r2SCAN+rVV10 gives the (0001) surface of ScInS2 [R-3m] (another cut) (remark: may be polar) a surface energy of 0.67 J/m2.
r²SCAN predicts that the (101) surface of monoclinic Ba3Sr2Ge2N6 [No. 15] has a surface energy of 0.86 J/m2.
GGA-PBEsol gives Pa2CdC [P63/mmc] a magnetic moment of 0.00 μB/atom.
GGA-PBEsol gives shandite-type Ni3In2Se2 a volume of 16.6 Å³/atom.
r²SCAN gives SbPO4 [I41/amd] a formation energy of -1.89 eV/atom.
r²SCAN gives orthorhombic intermetallic LiSrBi [No. 62] a formation energy of -1.01 eV/atom.
r²SCAN predicts that orthorhombic ScSnSbO6 [No. 65] has a mean linear thermal expansion at 300 K in the full quasi-harmonic approximation by r2SCAN of 3.9 10⁻⁶/K, a share of the positive part of the expansion at 300 K that modes with a negative Grüneisen parameter cancel, by r2SCAN of 11 % and a ratio of the lattice thermal conductivity to the linear expansion at 300 K in r2SCAN of 6.81 MW/m.
r²SCAN predicts that orthorhombic sodium tungsten oxide NaW3O8 [No. 38] has a shear modulus of 100 GPa and a Young's modulus of 260 GPa.
Boltzmann equation in r2SCAN gives monoclinic lanthanum orthotantalate [No. 14] (temperature: 300) a mean lattice thermal conductivity in r2SCAN at 300 K of 2.13 W/(m K), a ratio of the best direction's lattice thermal conductivity to the worst's at 300 K by the Boltzmann equation in r2SCAN of 1.74, a mean width of the phonons, as a share of their frequency, in r2SCAN at 300 K of 2.9 % and a share of the lattice thermal conductivity that is tunnelling between modes at 300 K by the Boltzmann equation in r2SCAN of 35.97 %.
r²SCAN predicts that tetragonal yttrium tantalum nitride Y4TaN5 [No. 87] has a width of the clear window above the lowest plasmon of 0.53 eV, a width of the hyperbolic range of photon energy of 0.00 eV, a chroma C* of 43, a lightness L* of 41, a redness a* of 42 and a yellowness b* of -11.
r²SCAN gives BaCaTaN3 [C2/c] a calculated band gap of 2.44 eV.
Boltzmann equation in PET-MAD, on a structure that the potential relaxed and DFT didn't predicts that triclinic TaSbO5 [No. 2] (temperature: 300) has a share of the lattice thermal conductivity that is tunnelling between modes at 300 K by the Boltzmann equation in a learned potential of 1.00 %, a share of the heat-carrying phonons' scattering that is by four-phonon collisions at 300 K by the Boltzmann equation in a learned potential of 3.0 %, a free path beyond which half of the heat is carried at 300 K by the Boltzmann equation in a learned potential of 80.2 nm, a lattice thermal conductivity along a at 300 K by the Boltzmann equation in a learned potential of 14.68 W/(m K), a lattice thermal conductivity along b at 300 K by the Boltzmann equation in a learned potential of 14.61 W/(m K) and a lattice thermal conductivity along c at 300 K by the Boltzmann equation in a learned potential of 22.68 W/(m K).